Relaxed structures from a DFT study of these cases:
- MoCl5 adsorbed on a full inhibitor layer of octylphosphonic acid (bound by OctPO3H2 → PC8H18O3* + ½ H2; 5.0 per nm²) on bare TiN(100)
- the reaction MoCl5 → MoCl4* + Cl* at a full inhibitor layer of octylphosphonic acid (bound by OctPO3H2 → PC8H18O3* + ½ H2; 5.0 per nm²) on bare TiN(100)
- the reaction [C8H17O3P]H* + MoCl5 → [C8H17O3P]MoCl4* + HCl at a full inhibitor layer of octylphosphonic acid (bound by OctPO3H2 → PC8H18O3* + ½ H2; 5.0 per nm²) on bare TiN(100)
- MoCl5 adsorbed on a full inhibitor layer of octylphosphonic acid (bound by OctPO3H2 → PC8H18O3* + ½ H2; 5.0 per nm²), less one molecule per cell, on bare TiN(100)
- the reaction MoCl5 → MoCl4* + Cl* at a full inhibitor layer of octylphosphonic acid (bound by OctPO3H2 → PC8H18O3* + ½ H2; 5.0 per nm²), less one molecule per cell, on bare TiN(100)
- the reaction [C8H17O3P]H* + MoCl5 → [C8H17O3P]MoCl4* + HCl at a full inhibitor layer of octylphosphonic acid (bound by OctPO3H2 → PC8H18O3* + ½ H2; 5.0 per nm²), less one molecule per cell, on bare TiN(100)

They can include metastable forms and reference structures, such as a clean host or a free molecule. Learned potentials proposed many of the starting structures, and made any amorphous part.

A slab (C72H162N80O27P9Ti80), relaxed in r2SCAN+rVV10 with the first 80 atoms held:
430
Lattice="13.3585 0 0 0 13.3585 0 0 0 32.5" pbc="T T F"
N 0 0 6
N 6.679 0 6
Ti 4.676 0.668 6
Ti 11.355 0.668 6
N 2.672 1.336 6
N 9.351 1.336 6
Ti 0.668 2.004 6
Ti 7.347 2.004 6
N 5.343 2.672 6
N 12.023 2.672 6
Ti 3.34 3.34 6
Ti 10.019 3.34 6
N 1.336 4.008 6
N 8.015 4.008 6
Ti 6.011 4.676 6
Ti 12.691 4.676 6
N 4.008 5.343 6
N 10.687 5.343 6
Ti 2.004 6.011 6
Ti 8.683 6.011 6
N 0 6.679 6
N 6.679 6.679 6
Ti 4.676 7.347 6
Ti 11.355 7.347 6
N 2.672 8.015 6
N 9.351 8.015 6
Ti 0.668 8.683 6
Ti 7.347 8.683 6
N 5.343 9.351 6
N 12.023 9.351 6
Ti 3.34 10.019 6
Ti 10.019 10.019 6
N 1.336 10.687 6
N 8.015 10.687 6
Ti 6.011 11.355 6
Ti 12.691 11.355 6
N 4.008 12.023 6
N 10.687 12.023 6
Ti 2.004 12.691 6
Ti 8.683 12.691 6
Ti 0 0 8.112
Ti 6.679 0 8.112
N 4.676 0.668 8.112
N 11.355 0.668 8.112
Ti 2.672 1.336 8.112
Ti 9.351 1.336 8.112
N 0.668 2.004 8.112
N 7.347 2.004 8.112
Ti 5.343 2.672 8.112
Ti 12.023 2.672 8.112
N 3.34 3.34 8.112
N 10.019 3.34 8.112
Ti 1.336 4.008 8.112
Ti 8.015 4.008 8.112
N 6.011 4.676 8.112
N 12.691 4.676 8.112
Ti 4.008 5.343 8.112
Ti 10.687 5.343 8.112
N 2.004 6.011 8.112
N 8.683 6.011 8.112
Ti 0 6.679 8.112
Ti 6.679 6.679 8.112
N 4.676 7.347 8.112
N 11.355 7.347 8.112
Ti 2.672 8.015 8.112
Ti 9.351 8.015 8.112
N 0.668 8.683 8.112
N 7.347 8.683 8.112
Ti 5.343 9.351 8.112
Ti 12.023 9.351 8.112
N 3.34 10.019 8.112
N 10.019 10.019 8.112
Ti 1.336 10.687 8.112
Ti 8.015 10.687 8.112
N 6.011 11.355 8.112
N 12.691 11.355 8.112
Ti 4.008 12.023 8.112
Ti 10.687 12.023 8.112
N 2.004 12.691 8.112
N 8.683 12.691 8.112
Ti 4.676 0.675 10.236
Ti 11.355 0.658 10.229
Ti 0.667 2.003 10.227
Ti 7.354 2.003 10.224
Ti 3.335 3.335 10.223
Ti 10.019 3.336 10.221
N 8.012 4.004 10.245
Ti 5.997 4.659 10.221
Ti 12.687 4.671 10.224
N 10.69 5.343 10.242
Ti 1.994 6.013 10.229
Ti 8.694 5.986 10.209
N 6.677 6.68 10.232
Ti 11.374 7.348 10.224
Ti 4.654 7.353 10.215
N 9.35 8.015 10.232
Ti 0.678 8.686 10.227
Ti 7.332 8.71 10.217
N 12.029 9.354 10.248
Ti 3.348 10.027 10.236
Ti 10.029 10.036 10.217
Ti 6.01 11.352 10.225
Ti 12.692 11.361 10.237
Ti 2.008 12.691 10.229
Ti 8.679 12.685 10.237
N 0.002 0 10.264
N 6.679 -0.001 10.261
N 2.671 1.336 10.263
N 9.353 1.33 10.26
N 5.343 2.668 10.255
N 12.021 2.667 10.256
N 1.333 4.008 10.258
N 4 5.343 10.252
N 0.001 6.679 10.254
N 2.669 8.019 10.257
N 5.34 9.351 10.26
N 1.339 10.69 10.262
N 8.017 10.689 10.256
N 4.011 12.027 10.266
N 10.687 12.025 10.263
Ti 6.682 6.678 12.209
Ti 9.349 8.011 12.211
N 11.364 0.647 12.29
N 4.675 0.693 12.312
N 0.656 2.023 12.293
N 7.355 1.989 12.288
N 3.345 3.331 12.29
N 10.013 3.353 12.293
N 5.997 4.701 12.301
N 12.69 4.664 12.294
Ti 3.988 5.347 12.349
Ti 10.671 5.347 12.337
N 1.988 6.03 12.307
N 8.674 6.026 12.327
N 4.691 7.326 12.28
N 11.337 7.363 12.312
N 0.677 8.674 12.298
N 7.354 8.662 12.338
Ti 12.034 9.356 12.336
N 3.34 10.041 12.314
N 10.03 9.992 12.287
N 6.023 11.335 12.29
N 12.686 11.368 12.324
N 2.018 12.68 12.289
N 8.678 12.696 12.326
Ti 2.679 1.347 12.4
Ti 9.348 1.335 12.387
Ti 5.349 2.684 12.356
Ti 12.023 2.675 12.361
Ti 1.322 4.009 12.38
Ti 8.024 4.019 12.356
Ti 13.341 6.68 12.351
Ti 2.668 8.015 12.381
Ti 5.362 9.346 12.399
Ti 1.34 10.693 12.364
Ti 8.011 10.659 12.382
Ti 4.013 12.028 12.399
Ti 10.675 12.013 12.376
Ti 6.693 13.357 12.364
Ti 13.354 13.352 12.401
O 7.862 3.936 14.329
O 0.224 0.087 14.377
O 2.468 1.277 14.385
O 9.568 1.411 14.37
O 11.864 2.532 14.417
O 5.555 2.82 14.436
O 1.493 4.093 14.381
O 3.75 5.25 14.429
O 10.808 5.382 14.388
O 2.904 8.087 14.35
O 5.215 9.194 14.401
O 12.264 9.423 14.411
O 8.224 10.632 14.376
O 4.221 12.183 14.392
O 6.538 13.234 14.434
O 13.065 6.595 14.457
O 1.156 10.62 14.472
O 10.477 11.839 14.486
H 5.089 5.146 15.119
H 11.459 8.359 15.105
P 1.278 0.811 15.214
P 10.617 2.114 15.214
P 6.63 3.652 15.163
H 10.08 4.181 15.244
P 2.496 4.846 15.234
P 11.768 6.248 15.201
P 3.981 8.765 15.186
P 9.222 11.375 15.248
P 5.269 12.885 15.239
H 4.914 1.647 15.284
H 13.263 2.431 15.332
H 1.021 6.402 15.271
P 13.293 10.175 15.272
H 2.587 10.377 15.319
H 7.838 13.004 15.302
H 11.799 11.701 15.357
O 5.987 5.025 15.581
O 11.017 7.575 15.576
O 4.745 0.858 15.88
O 0.585 2.03 15.934
O 10.031 3.411 15.872
O 1.779 6.094 15.855
O 3.299 9.993 15.898
O 8.521 12.605 15.922
O 12.538 11.367 15.956
H 5.036 6.894 16.093
H 11.752 0.372 16.318
H 1.117 8.404 16.268
H 10.473 9.691 16.34
H 2.527 12.457 16.253
H 7.373 1.816 16.43
H 3.224 2.936 16.438
H 6.3 11.092 16.366
H 12.873 4.651 16.536
C 4.49 7.723 16.539
C 11.007 1.106 16.641
C 9.644 10.327 16.644
C 1.773 13.161 16.612
C 7.188 2.868 16.669
C 3.082 3.987 16.699
C 12.088 5.386 16.743
C 0.419 9.15 16.657
C 5.618 11.886 16.686
H 8.174 3.311 16.816
H 8.785 9.659 16.775
H 10.085 0.557 16.852
H 4.079 4.402 16.877
H 11.183 4.808 16.926
H 12.868 8.616 16.95
H 4.671 11.391 16.917
H 0.878 12.583 16.856
H 3.579 7.312 16.983
H 6.26 8.806 17.13
H 3.184 1.082 17.631
C 5.367 8.379 17.6
H 1.887 10.436 17.591
H 12.382 2.425 17.67
H 7.087 13.122 17.686
H 10.68 11.848 17.79
C 2.255 0.553 17.854
C 11.476 1.853 17.888
H 5.499 2.388 17.947
C 1.015 9.854 17.88
C 6.135 12.635 17.912
C 6.382 3.034 17.951
H 1.393 3.485 17.959
H 6.022 4.065 18.029
C 2.248 4.168 17.972
H 1.84 5.181 17.998
C 12.392 6.196 18
H 0.051 6.592 17.966
C 9.975 11.03 17.96
H 1.513 1.307 18.135
H 11.714 7.055 18.055
H 4.831 9.209 18.073
H 5.43 0.071 18.175
H 10.71 2.574 18.192
H 6.348 6.555 18.181
H 0.285 10.557 18.297
H 9.067 11.481 18.371
H 1.983 8.021 18.462
H 11.59 9.784 18.6
H 12.416 0.09 18.705
C 5.78 7.363 18.66
H 3.153 12.161 18.739
H 6.935 10.851 18.824
C 1.425 8.837 18.943
C 11.749 0.897 19.042
H 10.016 9.131 18.995
C 10.594 10.064 18.967
C 2.478 12.974 19.035
H 7.657 1.709 19.081
H 8.148 3.391 19.106
H 4.876 6.896 19.075
C 6.32 11.713 19.111
C 7.269 2.733 19.154
H 3.508 2.947 19.239
C 3.091 3.96 19.225
H 12.932 4.517 19.246
H 3.954 4.637 19.179
H 11.216 4.867 19.215
C 12.207 5.339 19.25
H 10.809 0.412 19.338
H 1.528 12.493 19.302
H 0.525 8.379 19.369
H 7.512 8.412 19.397
H 5.347 11.299 19.409
H 3.191 9.846 19.646
C 6.59 7.967 19.796
H 4.039 0.73 20.002
H 13.34 2.007 19.952
H 7.96 12.77 20.011
C 2.271 9.417 20.066
C 12.368 1.59 20.246
H 6.024 8.796 20.239
C 3.052 0.321 20.256
H 10.819 11.73 20.326
C 6.96 12.416 20.299
C 10.714 10.64 20.38
H 2.423 1.186 20.507
H 11.747 2.448 20.535
C 6.586 2.93 20.497
H 6.139 3.932 20.532
C 2.336 4.221 20.52
H 1.871 5.216 20.476
H 7.531 6.144 20.463
C 12.332 6.135 20.539
H 11.585 6.939 20.532
H 1.74 10.252 20.54
H 6.384 13.317 20.547
H 5.75 2.227 20.599
H 1.509 3.507 20.62
H 13.311 6.63 20.57
H 3.173 7.551 20.66
H 12.823 10.457 20.704
C 6.938 6.964 20.888
H 9.786 10.453 20.933
H 11.937 8.984 21.021
C 2.631 8.385 21.128
H 13.106 13.136 21.15
C 11.898 10.071 21.152
H 3.733 11.872 21.205
H 6.01 6.505 21.256
H 7.583 10.596 21.252
C 12.551 0.678 21.452
H 1.707 7.953 21.536
C 7.083 11.532 21.531
C 3.181 12.78 21.477
H 7.997 1.769 21.64
H 8.371 3.481 21.554
H 4.057 4.857 21.637
C 7.542 2.768 21.67
C 3.231 4.14 21.749
H 8.639 8.001 21.713
H 11.566 0.33 21.793
H 3.704 3.151 21.794
H 12.901 4.494 21.807
H 11.176 4.819 21.795
C 12.162 5.305 21.802
H 2.182 12.442 21.786
H 4.396 9.37 21.875
H 6.081 11.245 21.878
C 7.682 7.587 22.061
H 4.891 0.385 22.347
H 0.91 1.682 22.261
C 3.461 8.95 22.272
H 8.843 12.488 22.313
H 7.105 8.44 22.439
C 13.277 1.358 22.605
C 11.89 10.385 22.642
C 3.876 0.095 22.652
H 2.924 9.79 22.731
C 7.849 12.186 22.672
H 8.527 5.765 22.829
H 11.708 11.456 22.797
H 3.358 1.032 22.898
H 12.738 2.274 22.883
H 4.316 7.075 22.874
H 0.648 10.593 22.908
C 6.878 2.991 23.021
H 6.389 3.973 23.02
H 2.041 5.413 23.007
H 11.607 6.972 23.049
H 7.342 13.113 22.972
C 2.506 4.419 23.057
C 12.314 6.132 23.071
H 13.315 6.583 23.086
H 0.07 8.948 23.071
H 11.048 9.863 23.117
H 6.073 2.259 23.162
H 1.68 3.707 23.182
C 7.937 6.611 23.202
C 3.788 7.916 23.34
C 13.192 9.988 23.326
H 6.978 6.19 23.53
H 8.498 10.348 23.567
H 4.456 11.636 23.639
H 0.611 12.919 23.553
H 2.851 7.502 23.734
C 0.083 0.478 23.835
C 8.014 11.279 23.884
C 3.961 12.579 23.896
H 8.669 3.616 24.028
H 4.273 5.018 24.124
H 9.596 7.691 24.089
H 5.562 8.891 24.119
H 12.451 0.165 24.188
H 8.302 1.915 24.221
C 7.844 2.912 24.194
H 2.948 12.312 24.22
C 3.417 4.348 24.276
H 11.112 4.883 24.342
H 7.023 10.994 24.259
H 3.841 3.339 24.351
H 12.823 4.497 24.362
C 12.113 5.332 24.351
C 8.641 7.252 24.39
C 4.619 8.476 24.486
H 1.821 1.5 24.63
H 9.822 12.194 24.646
H 5.731 0.142 24.743
H 8.033 8.052 24.82
C 13.151 10.146 24.839
C 0.83 1.179 24.961
H 4.085 9.28 25
C 8.824 11.922 25
C 4.708 13.253 25.039
H 12.909 11.174 25.122
H 8.844 6.524 25.18
H 4.858 7.708 25.225
H 4.217 0.826 25.334
H 0.291 2.071 25.291
H 12.389 9.495 25.276
H 0.751 9.89 25.297
H 8.34 12.835 25.36
C 7.173 3.216 25.527
H 6.747 4.223 25.524
H 2.329 5.739 25.53
C 2.705 4.713 25.57
C 12.29 6.175 25.605
H 13.282 6.634 25.629
H 11.554 6.982 25.64
H 6.356 2.516 25.722
H 1.849 4.057 25.745
H 0.964 0.529 25.829
H 8.945 11.251 25.852
H 4.763 12.612 25.922
H 7.875 3.152 26.36
H 3.368 4.635 26.434
H 12.176 5.581 26.514

A slab (C72Cl5H162MoN80O27P9Ti80, net moment 2.6 μB), relaxed in r2SCAN+rVV10 with the first 80 atoms held:
436
Lattice="13.3585 0 0 0 13.3585 0 0 0 35" pbc="T T F"
N 0 0 6
N 6.679 0 6
Ti 4.676 0.668 6
Ti 11.355 0.668 6
N 2.672 1.336 6
N 9.351 1.336 6
Ti 0.668 2.004 6
Ti 7.347 2.004 6
N 5.343 2.672 6
N 12.023 2.672 6
Ti 3.34 3.34 6
Ti 10.019 3.34 6
N 1.336 4.008 6
N 8.015 4.008 6
Ti 6.011 4.676 6
Ti 12.691 4.676 6
N 4.008 5.343 6
N 10.687 5.343 6
Ti 2.004 6.011 6
Ti 8.683 6.011 6
N 0 6.679 6
N 6.679 6.679 6
Ti 4.676 7.347 6
Ti 11.355 7.347 6
N 2.672 8.015 6
N 9.351 8.015 6
Ti 0.668 8.683 6
Ti 7.347 8.683 6
N 5.343 9.351 6
N 12.023 9.351 6
Ti 3.34 10.019 6
Ti 10.019 10.019 6
N 1.336 10.687 6
N 8.015 10.687 6
Ti 6.011 11.355 6
Ti 12.691 11.355 6
N 4.008 12.023 6
N 10.687 12.023 6
Ti 2.004 12.691 6
Ti 8.683 12.691 6
Ti 0 0 8.112
Ti 6.679 0 8.112
N 4.676 0.668 8.112
N 11.355 0.668 8.112
Ti 2.672 1.336 8.112
Ti 9.351 1.336 8.112
N 0.668 2.004 8.112
N 7.347 2.004 8.112
Ti 5.343 2.672 8.112
Ti 12.023 2.672 8.112
N 3.34 3.34 8.112
N 10.019 3.34 8.112
Ti 1.336 4.008 8.112
Ti 8.015 4.008 8.112
N 6.011 4.676 8.112
N 12.691 4.676 8.112
Ti 4.008 5.343 8.112
Ti 10.687 5.343 8.112
N 2.004 6.011 8.112
N 8.683 6.011 8.112
Ti 0 6.679 8.112
Ti 6.679 6.679 8.112
N 4.676 7.347 8.112
N 11.355 7.347 8.112
Ti 2.672 8.015 8.112
Ti 9.351 8.015 8.112
N 0.668 8.683 8.112
N 7.347 8.683 8.112
Ti 5.343 9.351 8.112
Ti 12.023 9.351 8.112
N 3.34 10.019 8.112
N 10.019 10.019 8.112
Ti 1.336 10.687 8.112
Ti 8.015 10.687 8.112
N 6.011 11.355 8.112
N 12.691 11.355 8.112
Ti 4.008 12.023 8.112
Ti 10.687 12.023 8.112
N 2.004 12.691 8.112
N 8.683 12.691 8.112
Ti 4.678 0.678 10.231
Ti 11.355 0.662 10.222
Ti 0.667 2.007 10.227
Ti 7.352 2 10.219
Ti 3.342 3.339 10.22
Ti 10.021 3.34 10.223
N 8.017 4.007 10.247
Ti 6.005 4.66 10.22
Ti 12.69 4.677 10.226
Ti 1.999 6.015 10.229
Ti 8.709 6.003 10.208
N 6.68 6.68 10.237
Ti 4.657 7.36 10.216
Ti 11.352 7.35 10.229
Ti 0.673 8.677 10.229
Ti 7.346 8.707 10.208
Ti 3.339 10.021 10.229
Ti 10.018 10.01 10.224
Ti 6.005 11.351 10.22
Ti 12.684 11.354 10.23
Ti 2.006 12.684 10.224
Ti 8.68 12.689 10.229
N 6.677 -0.001 10.261
N 2.671 1.335 10.256
N 9.353 1.334 10.258
N 5.346 2.67 10.258
N 12.023 2.67 10.257
N 1.337 4.009 10.259
N 4.007 5.346 10.251
N 10.695 5.342 10.26
N 13.356 6.679 10.266
N 2.668 8.018 10.262
N 9.346 8.013 10.259
N 12.023 9.348 10.261
N 5.339 9.352 10.26
N 1.332 10.685 10.261
N 8.015 10.693 10.254
N 4.009 12.026 10.262
N 10.682 12.019 10.262
N 0.001 13.357 10.257
Ti 6.685 6.683 12.219
N 11.363 0.646 12.284
N 4.672 0.695 12.307
N 0.661 2.02 12.3
N 7.359 1.992 12.28
N 3.356 3.329 12.279
N 10.016 3.356 12.293
N 6.014 4.709 12.294
N 12.706 4.66 12.288
Ti 4.009 5.351 12.35
N 1.996 6.032 12.305
N 8.682 5.99 12.27
N 4.696 7.333 12.283
N 11.334 7.36 12.309
N 0.678 8.665 12.288
N 7.319 8.692 12.271
N 3.333 10.037 12.304
N 10.017 9.991 12.287
N 6.018 11.339 12.277
N 12.676 11.367 12.303
N 2.016 12.673 12.28
N 8.673 12.708 12.301
Ti 6.681 0.013 12.375
Ti 2.677 1.341 12.359
Ti 9.348 1.329 12.389
Ti 5.351 2.688 12.396
Ti 12.025 2.673 12.366
Ti 1.335 4.004 12.388
Ti 8.031 4.023 12.358
Ti 10.687 5.344 12.409
Ti 0.002 6.681 12.393
Ti 2.679 8.012 12.414
Ti 9.326 8.003 12.384
Ti 5.358 9.344 12.429
Ti 12.004 9.336 12.395
Ti 1.328 10.689 12.372
Ti 7.997 10.675 12.389
Ti 4.009 12.017 12.396
Ti 10.678 12.018 12.378
Ti 13.352 13.353 12.383
O 0.219 0.064 14.341
O 9.565 1.403 14.347
O 1.581 4.075 14.349
O 12.228 9.4 14.342
O 8.162 10.756 14.337
O 2.48 1.228 14.413
O 11.832 2.554 14.419
O 5.586 2.874 14.353
O 7.904 3.949 14.382
O 3.82 5.268 14.405
O 10.924 5.391 14.361
O 2.93 8.076 14.366
O 5.197 9.215 14.405
O 1.124 10.585 14.421
O 10.453 11.863 14.438
O 4.245 12.122 14.352
O 6.507 13.275 14.432
O 13.154 6.586 14.463
Cl 8.7 7.758 14.709
P 1.24 0.782 15.214
H 3.806 1.079 15.233
P 10.595 2.105 15.226
P 6.619 3.645 15.174
P 2.598 4.799 15.221
H 5.147 5.201 15.168
P 3.966 8.814 15.225
P 13.243 10.125 15.219
H 2.5 10.382 15.235
P 9.204 11.412 15.233
P 5.252 12.86 15.229
H 13.171 2.372 15.267
H 9.265 3.784 15.313
P 11.935 6.08 15.275
H 1.153 6.375 15.306
H 11.773 11.677 15.285
H 7.847 13.056 15.311
O 6.018 5.014 15.64
H 10.347 7.498 15.605
O 4.551 0.765 15.827
O 3.236 10.063 15.83
O 0.543 2.024 15.858
O 9.913 3.331 15.916
O 1.89 6.021 15.887
O 12.518 11.349 15.874
O 8.538 12.658 15.913
O 11.224 7.254 16.023
H 11.77 0.337 16.245
H 3.862 3.088 16.232
H 13.216 4.337 16.242
H 7.692 1.921 16.325
H 1.116 8.418 16.294
H 10.463 9.715 16.298
H 2.429 12.409 16.3
H 5.284 7.246 16.442
H 6.381 11.141 16.418
C 11.058 1.081 16.61
C 7.002 2.71 16.643
C 3.124 3.801 16.608
C 12.468 5.034 16.623
C 0.35 9.126 16.616
C 9.644 10.364 16.615
C 1.688 13.143 16.626
C 4.425 7.879 16.684
C 5.661 11.917 16.693
H 12.805 8.551 16.838
H 8.782 9.709 16.782
H 10.137 0.545 16.855
H 6.07 2.21 16.919
H 2.236 3.225 16.881
H 11.577 4.457 16.876
H 3.567 7.224 16.856
H 4.726 11.403 16.932
H 0.772 12.592 16.852
H 8.401 4.127 17.508
H 12.529 2.295 17.644
H 4.531 5.144 17.581
H 0.451 6.411 17.642
H 3.108 1.034 17.682
H 1.745 10.378 17.704
H 10.756 11.88 17.689
H 7.084 13.208 17.705
C 7.569 3.499 17.822
C 3.648 4.555 17.836
C 2.157 0.534 17.876
C 11.589 1.788 17.858
C 12.968 5.76 17.878
H 5.669 9.192 17.884
C 0.78 9.893 17.864
C 9.99 11.129 17.894
C 6.118 12.738 17.905
C 4.692 8.704 17.953
H 3.943 9.497 18.039
H 5.402 0.188 18.084
H 1.43 1.312 18.13
H 0.055 10.687 18.072
H 10.877 2.556 18.175
H 6.804 4.182 18.202
H 2.882 5.259 18.176
H 9.101 11.676 18.228
H 12.167 6.393 18.27
Cl 8.243 6.769 18.416
H 8.691 1.796 18.512
H 0.732 4.032 18.545
H 4.788 2.913 18.646
H 12.408 13.31 18.643
H 11.501 9.897 18.814
H 2.958 12.107 18.782
C 8.023 2.561 18.931
H 1.599 8.185 18.893
C 11.79 0.792 18.992
C 3.993 3.597 18.972
C 0.027 4.768 18.959
C 10.475 10.223 19.021
H 6.88 11.03 18.994
C 0.855 8.972 19.07
H 9.866 9.314 19.061
C 2.31 12.948 19.062
H 3.125 2.963 19.189
H 5.431 7.092 19.169
C 4.644 7.853 19.219
H 13.253 8.457 19.193
C 6.219 11.889 19.168
H 10.817 0.359 19.251
H 7.157 2.016 19.324
H 12.504 4.2 19.273
H 3.691 7.308 19.258
H 1.335 12.509 19.303
H 5.233 11.467 19.401
H 9.69 3.682 19.733
H 1.631 5.844 19.933
H 0.073 1.754 19.999
H 5.168 5.067 20.033
H 3.903 0.612 20.069
C 8.744 3.252 20.083
C 12.418 1.406 20.233
C 0.641 5.439 20.182
H 7.761 13.006 20.17
C 2.884 0.274 20.293
C 4.416 4.301 20.257
C 1.188 9.719 20.348
H 2.185 10.164 20.265
H 10.847 11.935 20.265
H 8.108 4.095 20.432
H 5.767 9.212 20.439
C 10.405 10.941 20.364
C 6.731 12.679 20.367
H 6.142 0.241 20.483
H 2.306 1.183 20.51
H 11.854 2.303 20.511
H 0.031 6.305 20.455
C 4.815 8.677 20.49
H 4.035 9.447 20.536
H 0.498 10.566 20.456
H 9.347 11.105 20.605
H 3.554 4.843 20.664
Mo 8.581 6.463 20.703
H 9.486 1.411 20.894
Cl 10.811 6.158 20.979
H 6.031 3.164 21.12
H 12.979 12.888 21.14
H 4.474 2.372 21.224
H 1.41 3.671 21.164
Cl 8.243 8.636 21.233
C 8.974 2.311 21.262
C 4.967 3.345 21.316
H 3.448 11.825 21.317
C 12.458 0.456 21.422
C 0.739 4.513 21.387
H 10.933 9.132 21.414
H 1.78 7.981 21.459
C 11.08 10.212 21.52
H 12.16 10.379 21.476
H 7.206 10.934 21.525
C 2.899 12.751 21.534
H 7.996 1.966 21.619
H 13.11 4.072 21.568
C 1.111 8.84 21.583
H 11.433 0.155 21.672
H 5.484 7.01 21.67
H 0.099 8.424 21.667
C 6.689 11.888 21.666
C 4.782 7.845 21.767
H 1.874 12.443 21.771
H 3.792 7.387 21.89
H 5.65 11.627 21.902
H 10.778 3.123 22.138
H 0.791 1.329 22.429
C 9.746 2.902 22.434
H 4.567 0.313 22.524
H 2.219 5.6 22.526
H 8.368 12.831 22.619
C 3.522 0.069 22.747
C 13.112 1.054 22.658
C 4.796 3.846 22.746
H 9.306 3.862 22.709
C 1.199 5.215 22.657
Cl 7.653 5.711 22.686
H 5.055 4.908 22.8
H 0.564 6.092 22.829
H 2.479 9.977 22.788
C 7.315 12.619 22.844
H 3.023 1.031 22.93
H 12.607 1.992 22.916
H 6.162 9.026 22.902
C 1.463 9.577 22.864
H 9.488 10.467 22.93
C 10.567 10.647 22.886
H 6.834 0.24 22.972
H 3.738 3.776 23.022
C 5.144 8.639 23.016
H 0.808 10.453 22.968
H 10.702 11.73 23.008
H 4.495 9.521 23.097
H 10.239 1.052 23.431
H 6.693 3.173 23.478
H 0.233 12.544 23.604
H 5.399 2.006 23.676
C 9.735 1.999 23.659
H 1.719 3.402 23.697
C 5.637 3.072 23.752
H 3.984 11.632 23.827
C 13.091 0.126 23.865
H 8.699 1.735 23.894
C 1.149 4.319 23.888
H 11.121 8.836 23.885
H 0.115 3.996 24.049
H 2.021 7.848 23.997
C 11.247 9.915 24.034
H 12.323 10.107 23.988
H 7.711 10.868 24.024
C 3.461 12.578 24.01
C 1.352 8.707 24.107
H 12.055 13.214 24.098
H 5.654 6.92 24.19
H 0.34 8.291 24.168
C 7.225 11.841 24.15
H 2.42 12.307 24.212
C 5.066 7.835 24.307
H 6.176 11.618 24.368
H 4.033 7.516 24.483
H 11.401 2.962 24.663
H 1.404 1.066 24.872
C 10.373 2.656 24.874
H 2.714 5.321 25.006
H 5.112 0.149 25.067
C 0.386 0.74 25.095
C 1.677 5.002 25.142
H 8.913 12.775 25.135
C 5.432 3.541 25.184
H 9.819 3.553 25.161
C 4.06 13.267 25.227
H 5.689 4.599 25.287
H 2.692 9.872 25.349
C 7.853 12.583 25.321
H 3.543 0.846 25.446
H 13.189 1.616 25.437
H 1.087 5.89 25.379
H 6.637 8.864 25.385
C 1.68 9.46 25.387
C 10.723 10.312 25.406
H 7.369 0.192 25.48
H 4.389 3.424 25.49
C 5.58 8.615 25.51
H 9.652 10.117 25.491
H 0.99 10.296 25.536
H 5.036 9.555 25.634
H 10.879 11.378 25.592
H 10.395 1.983 25.734
H 0.437 0.031 25.923
H 6.05 2.977 25.886
H 1.643 4.337 26.007
H 3.995 12.636 26.116
H 11.228 9.76 26.202
H 7.775 12.014 26.249
H 1.616 8.814 26.265
H 5.476 8.046 26.436
